Calculated properties

- Na3F2Cl (C2/m): PET-MAD-S 1.6 (machine-learned potential) formation enthalpy -2.6 eV per atom